{"formula": "CuMnWS4", "sg": "P-42c, No. 112", "case": "transition: Néel", "xc": "r2SCAN linear response", "θ_CW (linear response) [K]": 408, "magnon band width W_mag (linear-response method) [meV]": 124, "linear-response magnon speed [km s⁻¹]": 10.5}